formula & symmetry & case & method & ionization energy [eV] \\
\hline
trigonal ScSiTe$_{3}$ & P$\bar{3}$1m, No. 162 & 2D form, thickness of 2 layers & rev-vdW-DF2 & 5.47 \\